triclinic Mo1 W1 Zr10 [P-1]
functional: SG4
remark: doubtful: it includes the strain energy of another functional's geometry
heat of formation: 0.05 eV atom⁻¹

tetragonal K1 Na2 O4 V1 (100) [I-42m], 11.5 Å film
functional: HSE03
theoretical band-gap energy: 4.83 eV

monoclinic Cs1 F4 In1 K2 [Cm]
functional: DFT (PBEsol)
atomic volume: 22.2 Å³/atom

hexagonal C1 Sb2 Ti6 [P-62m], point defect V<sub>Sb</sub><sup>×</sup>, 27-atom cell
functional: r2SCAN meta-GGA
average displacement of first-nearest-neighbor atoms away from the defect site: -0.007 Å
maximum host-atom displacement Δr<sub>max</sub>: 0.148 Å

YCu4Zn2 [I4/mmm], (100) surface, 6.4 Å film
functional: HISS
DOS within ~0.2 eV of E<sub>F</sub>: 0.304 states/eV per atom

trigonal Al3 Au1 Ca3 Ge2 [P31m], point defect Pb<sub>Al</sub>, 1 in 9
functional: DFT (PBEsol)
energy of substitution: 0.82 eV

hexagonal Ga1 Rh1 Zn2 (0001) [P6<sub>3</sub>/mmc], 15.8 Å film
functional: DFT-LDA
electron work function: 4.48 eV

orthorhombic Ir2 Li3 Mg2 Zn1 [C222]
functional: TM
heat of formation: -0.09 eV atom⁻¹

tetragonal In4 Mg4 Sn1 [I4/mmm], point defect Mg<sub>i</sub><sup>×</sup>, 27-atom cell
functional: HSE06 hybrid DFT
DOS within ~0.4 eV of E<sub>F</sub>: 0.332 states/eV per atom

trigonal Ag1 Al3 Ti2 [P3m1]
functional: vdW-DF-cx
theoretical band-gap energy: 0.00 eV

tetragonal Mg1 Zr3 [P4/mmm]
functional: mBEEF
DOS within ~0.4 eV of E<sub>F</sub>: 0.972 states/eV per atom

tetragonal Pd1 Sr2 [I4/mcm]
functional: HSE06 hybrid DFT
remark: doubtful: it includes the strain energy of another functional's geometry
heat of formation: -0.46 eV atom⁻¹

orthorhombic Hf2 N1 Zr1 (100) [Cmmm], 7.2 Å film
functional: r²SCAN+SOC
DOS within ~0.2 eV of E<sub>F</sub>: 0.769 states/eV per atom

Pd7Cu5 [C2/m], (100) surface, 10.8 Å film
functional: HSE12s
electron work function: 4.80 eV

tetragonal Cu1 La3 (110) [P4/mmm], 5.1 Å film
functional: r2SCAN meta-GGA
surface energy γ: 0.70 J m-2

tetragonal Al1 Ga2 [P4/mmm], point defect Al<sub>i</sub><sup>×</sup>, 54-atom cell
functional: DFT (PBEsol)
DOS within ~0.4 eV of E<sub>F</sub>: 0.391 states/eV per atom

orthorhombic Ba1 Ca1 Cd1 Sb2 (100) [Cmc2<sub>1</sub>], 4.7 Å film
functional: r2SCAN meta-GGA
theoretical band-gap energy: 1.19 eV

BaH2SiP4O14 [P-1]
functional: r²SCAN+rVV10
theoretical widest band gap in the vicinity of the Fermi level: 6.519 eV
theoretical energy gap between occupied and unoccupied states: 6.519 eV

monoclinic Ga1 In1 Se3 [C2/m], atomically thin sheet, 1 layer
functional: PBEsol+D3(BJ)
remark: doubtful: it includes the strain energy of another functional's geometry
heat of formation: -0.34 eV atom⁻¹

monoclinic In1 Nb1 O4 [P2/c], point defect Ir<sub>Nb</sub>, 1 in 4
functional: DFT (PBEsol)
total spin moment per cell: 2 μ_B
maximum atom-resolved spin moment: 0.853 μ_B

Ti2NbCo3 [Imma], neutral Co-on-Ti antisite (12-fold site), 24-atom cell, from the pure elements
functional: DFT-LDA
remark: doubtful: it includes the strain energy of another functional's geometry
formation enthalpy: 1.54 eV

monoclinic Co2 Ni2 Pt1 (001) [C2/m], 8.1 Å film
functional: HSE06 hybrid DFT
remark: doubtful: the run may have ended in a false, metastable or unconverged electronic or spin state
total magnetic moment per atom: 1.36 Bohr magnetons per atom

tetragonal Ge1 Mn2 Ta1 [P4/mmm]
functional: DFT (PBEsol)
elastic constant C<sub>13</sub>: 173.9 GPa
elastic constant C<sub>33</sub>: 368.2 GPa
elastic constant C<sub>44</sub>: 127.7 GPa
maximum atom-resolved spin moment: 0.552 μ_B
ν<sub>H</sub>: 0.292

orthorhombic Bi1 Ca1 Na3 Sb2 Sr2 (010) [Amm2], 20.9 Å film
functional: HSE06 hybrid DFT
EA: 2.03 eV

monoclinic Ge4 Mo3 Zr2 (010) [P2<sub>1</sub>/c], 10.2 Å film
functional: r²SCAN+SOC
remark: doubtful: it includes the strain energy of another functional's geometry
surface energy γ: 1.89 J m-2

orthorhombic Ge1 O1 [Pca2<sub>1</sub>], atomically thin sheet, 1 layer
functional: HSE06+BSE
exciton binding energy (lowest direct state): 1.684 eV
excitation energy of the lowest-lying bright excitonic state: 2.824 eV

orthorhombic Ga5 Ir6 Ni1 (001) [Immm], 12.7 Å film
functional: HSE06 hybrid DFT
theoretical band-gap energy: 0.00 eV

CuSiO3 [Pmma]
functional: vdW-DF
remark: not the ground state
maximum atom-resolved spin moment: 0.622 μ_B

hexagonal Ba1 Cu2 Mg1 [P6<sub>3</sub>/mmc], point defect Mn<sub>Cu</sub>, 1 in 16
functional: optB86b-vdW
DOS within ~0.4 eV of E<sub>F</sub>: 0.600 states/eV per atom
spin polarisation near the Fermi level: -12.14 %
maximum atom-resolved spin moment: 3.684 μ_B

InAl3P4 [Cm], (010) surface, 3.9 Å film
functional: PET-OMat-S (machine-learned potential)
surface energy γ: 0.60 J m-2

cubic Cu3 S4 Ti1 [P-43m], point defect Cu<sub>i</sub><sup>×</sup>, 32-atom cell
functional: GAM
DOS within ~0.4 eV of E<sub>F</sub>: 0.669 states/eV per atom

VMo2TaS8 [P-6m2]
functional: rVV10
DOS within ~0.4 eV of E<sub>F</sub>: 0.303 states/eV per atom
spin polarisation near the Fermi level: -17.37 %
maximum atom-resolved spin moment: 0.802 μ_B